Simulation summary

Compound; Space group; Method; Result
La2MgAg3Sn4; P-4m2; DFT-r2SCAN; "states at the Fermi level per eV per atom of its element (La 5d) 0.57; states at the Fermi level per eV per atom of its element (La 4f) 0.087; states at the Fermi level per eV per atom of its element (Ag 4d) 0.069; states at the Fermi level per eV per atom of its element (Sn 5s) 0.046; states at the Fermi level per eV per atom of its element (Sn 5p) 0.33"
cubic MoCr10C3; Fm-3m, no. 225; DFT-r2SCAN; "states at the Fermi level per eV per atom of its element (Mo 4d) 0.37; states at the Fermi level per eV per atom of its element (Cr 3d) 0.60; states at the Fermi level per eV per atom of its element (C 2p) 0.078"
orthorhombic Ca3Pd3TlPb2; Amm2, no. 38; DFT-r2SCAN; "states at the Fermi level per eV per atom of its element (Ca 3d) 0.28; states at the Fermi level per eV per atom of its element (Pd 4d) 0.15; states at the Fermi level per eV per atom of its element (Tl 6s) 0.025; states at the Fermi level per eV per atom of its element (Tl 6p) 0.74; states at the Fermi level per eV per atom of its element (Pb 6s) 0.028; states at the Fermi level per eV per atom of its element (Pb 6p) 0.61"
hexagonal Sc5Pd3; P6_3/mcm, no. 193; DFT-r2SCAN; "states at the Fermi level per eV per atom of its element (Sc 3d) 0.99; states at the Fermi level per eV per atom of its element (Pd 4d) 0.12"
YbPt; Pnma; DFT-r2SCAN; "states at the Fermi level per eV per atom of its element (Yb 5d) 0.31; states at the Fermi level per eV per atom of its element (Yb 4f) 3.75; states at the Fermi level per eV per atom of its element (Pt 5d) 0.15"
tetragonal Y2TaRu5Si2; P4/mbm, no. 127; DFT-r2SCAN; "states at the Fermi level per eV per atom of its element (Y 4d) 0.21; states at the Fermi level per eV per atom of its element (Ta 5d) 0.23; states at the Fermi level per eV per atom of its element (Ru 4d) 0.27; states at the Fermi level per eV per atom of its element (Si 3p) 0.19"
orthorhombic Sr3In2GeSi; Imm2, no. 44; DFT-r2SCAN; "states at the Fermi level per eV per atom of its element (Sr 4d) 0.31; states at the Fermi level per eV per atom of its element (In 5s) 0.033; states at the Fermi level per eV per atom of its element (In 5p) 0.22; states at the Fermi level per eV per atom of its element (Ge 4s) 0.002; states at the Fermi level per eV per atom of its element (Ge 4p) 0.16; states at the Fermi level per eV per atom of its element (Si 3p) 0.16"
monoclinic GaAl; C2/m, no. 12; DFT-r2SCAN; "states at the Fermi level per eV per atom of its element (Ga 4s) 0.13; states at the Fermi level per eV per atom of its element (Ga 4p) 0.23; states at the Fermi level per eV per atom of its element (Al 3p) 0.23"
tetragonal Sr2LaGaO; P4/mmm, no. 123; r2SCAN+rVV10; "states at the Fermi level per eV per atom of its element (Sr 4d) 0.20; states at the Fermi level per eV per atom of its element (La 5d) 0.34; states at the Fermi level per eV per atom of its element (La 4f) 0.031; states at the Fermi level per eV per atom of its element (Ga 4s) 0.002; states at the Fermi level per eV per atom of its element (Ga 4p) 0.23; states at the Fermi level per eV per atom of its element (O 2p) 0.003"
orthorhombic Cr2P (dichromium phosphide); Pnma, no. 62; DFT-r2SCAN; "states at the Fermi level per eV per atom of its element (Cr 3d) 0.82; states at the Fermi level per eV per atom of its element (P 3p) 0.17"
YCo4Ge; Cmmm; DFT-r2SCAN; "states at the Fermi level per eV per atom of its element (Y 4d) 0.36; states at the Fermi level per eV per atom of its element (Co 3d) 0.60; states at the Fermi level per eV per atom of its element (Ge 4s) 0.024; states at the Fermi level per eV per atom of its element (Ge 4p) 0.25"
SrLa2Pd4Ge4; Immm; DFT-r2SCAN; "states at the Fermi level per eV per atom of its element (Sr 4d) 0.35; states at the Fermi level per eV per atom of its element (La 5d) 0.88; states at the Fermi level per eV per atom of its element (La 4f) 0.11; states at the Fermi level per eV per atom of its element (Pd 4d) 0.35; states at the Fermi level per eV per atom of its element (Ge 4s) 0.028; states at the Fermi level per eV per atom of its element (Ge 4p) 0.68"
monoclinic AgZn4Al; C2/c, no. 15; DFT-r2SCAN; "states at the Fermi level per eV per atom of its element (Ag 4d) 0.034; states at the Fermi level per eV per atom of its element (Zn 3d) 0.006; states at the Fermi level per eV per atom of its element (Al 3p) 0.28"
anti-ThCr2Si2-type Ce2BiO2; I4/mmm, no. 139; DFT-r2SCAN; "states at the Fermi level per eV per atom of its element (Ce 5d) 0.14; states at the Fermi level per eV per atom of its element (Ce 4f) 2.01; states at the Fermi level per eV per atom of its element (Bi 6s) 0.009; states at the Fermi level per eV per atom of its element (Bi 6p) 0.66; states at the Fermi level per eV per atom of its element (O 2p) 0.039"
hexagonal NbIrP; P-62m, no. 189; DFT-r2SCAN; "states at the Fermi level per eV per atom of its element (Nb 4d) 1.10; states at the Fermi level per eV per atom of its element (Ir 5d) 0.45; states at the Fermi level per eV per atom of its element (P 3p) 0.091"
tetragonal Y2MgIr3Ga4; P-4m2, no. 115; DFT-r2SCAN; "states at the Fermi level per eV per atom of its element (Y 4d) 0.64; states at the Fermi level per eV per atom of its element (Ir 5d) 0.51; states at the Fermi level per eV per atom of its element (Ga 4s) 0.038; states at the Fermi level per eV per atom of its element (Ga 4p) 0.43"
MgAu5In4; P1; DFT-r2SCAN; "states at the Fermi level per eV per atom of its element (Au 5d) 0.067; states at the Fermi level per eV per atom of its element (In 5s) 0.11; states at the Fermi level per eV per atom of its element (In 5p) 0.37"
rhombohedral Pt2Te3; R-3c, no. 167; r2SCAN+rVV10; "states at the Fermi level per eV per atom of its element (Pt 5d) 0.38; states at the Fermi level per eV per atom of its element (Te 5s) 0.050; states at the Fermi level per eV per atom of its element (Te 5p) 0.40"
orthorhombic HoPtGe; Pnma, no. 62; DFT-r2SCAN; "states at the Fermi level per eV per atom of its element (Ho 5d) 0.46; states at the Fermi level per eV per atom of its element (Pt 5d) 0.23; states at the Fermi level per eV per atom of its element (Ge 4s) 0.025; states at the Fermi level per eV per atom of its element (Ge 4p) 0.35"
Y2Pt4Ga3Al; P-4m2; DFT-r2SCAN; "states at the Fermi level per eV per atom of its element (Y 4d) 0.87; states at the Fermi level per eV per atom of its element (Pt 5d) 0.26; states at the Fermi level per eV per atom of its element (Ga 4s) 0.035; states at the Fermi level per eV per atom of its element (Ga 4p) 0.51; states at the Fermi level per eV per atom of its element (Al 3p) 0.72"
orthorhombic BiIn2Te3; Immm, no. 71; r2SCAN+rVV10; "states at the Fermi level per eV per atom of its element (Bi 6s) 0.015; states at the Fermi level per eV per atom of its element (Bi 6p) 0.44; states at the Fermi level per eV per atom of its element (In 5s) 0.38; states at the Fermi level per eV per atom of its element (In 5p) 0.15; states at the Fermi level per eV per atom of its element (Te 5s) 0.031; states at the Fermi level per eV per atom of its element (Te 5p) 0.37"
orthorhombic Mg2Co5B4; Fmmm, no. 69; DFT-r2SCAN; "states at the Fermi level per eV per atom of its element (Co 3d) 0.39; states at the Fermi level per eV per atom of its element (B 2p) 0.082"
orthorhombic ThCrB4; Pbam, no. 55; DFT-r2SCAN; "states at the Fermi level per eV per atom of its element (Th 6d) 0.23; states at the Fermi level per eV per atom of its element (Th 5f) 0.15; states at the Fermi level per eV per atom of its element (Cr 3d) 0.65; states at the Fermi level per eV per atom of its element (B 2p) 0.063"
monoclinic Zr2Rh4Zn3; C2/m, no. 12; DFT-r2SCAN; "states at the Fermi level per eV per atom of its element (Zr 4d) 0.48; states at the Fermi level per eV per atom of its element (Rh 4d) 0.41; states at the Fermi level per eV per atom of its element (Zn 3d) 0.007"
orthorhombic Ca3PtAg2; Cmmm, no. 65; DFT-r2SCAN; "states at the Fermi level per eV per atom of its element (Ca 3d) 0.65; states at the Fermi level per eV per atom of its element (Pt 5d) 0.11; states at the Fermi level per eV per atom of its element (Ag 4d) 0.025"
tetragonal Ti3ZnAl2; P4/mmm, no. 123; DFT-r2SCAN; "states at the Fermi level per eV per atom of its element (Ti 3d) 0.77; states at the Fermi level per eV per atom of its element (Zn 3d) 0.012; states at the Fermi level per eV per atom of its element (Al 3p) 0.14"
tetragonal Sr2Ir3PtGe4; P-4m2, no. 115; DFT-r2SCAN; "states at the Fermi level per eV per atom of its element (Sr 4d) 0.48; states at the Fermi level per eV per atom of its element (Ir 5d) 0.63; states at the Fermi level per eV per atom of its element (Pt 5d) 0.34; states at the Fermi level per eV per atom of its element (Ge 4s) 0.042; states at the Fermi level per eV per atom of its element (Ge 4p) 0.47"
monoclinic Sr5RhAg; P2_1/m, no. 11; DFT-r2SCAN; "states at the Fermi level per eV per atom of its element (Sr 4d) 0.50; states at the Fermi level per eV per atom of its element (Rh 4d) 0.19; states at the Fermi level per eV per atom of its element (Ag 4d) 0.018"
BaSrSb3; Pnna; r2SCAN+rVV10; "states at the Fermi level per eV per atom of its element (Ba 5d) 0.17; states at the Fermi level per eV per atom of its element (Sr 4d) 0.16; states at the Fermi level per eV per atom of its element (Sb 5s) 0.035; states at the Fermi level per eV per atom of its element (Sb 5p) 0.33"
orthorhombic Ag2ICl2; Immm, no. 71; r2SCAN+rVV10; "states at the Fermi level per eV per atom of its element (Ag 4d) 0.32; states at the Fermi level per eV per atom of its element (I 5p) 0.70; states at the Fermi level per eV per atom of its element (Cl 3p) 0.28"
TiO; P-62m; r2SCAN+U; "states at the Fermi level per eV per atom of its element (Ti 3d) 0.17; states at the Fermi level per eV per atom of its element (O 2p) 0.024"
monoclinic La8CoRh2Ir; P2/m, no. 10; DFT-r2SCAN; "states at the Fermi level per eV per atom of its element (La 5d) 0.85; states at the Fermi level per eV per atom of its element (La 4f) 0.082; states at the Fermi level per eV per atom of its element (Co 3d) 0.30; states at the Fermi level per eV per atom of its element (Rh 4d) 0.13; states at the Fermi level per eV per atom of its element (Ir 5d) 0.093"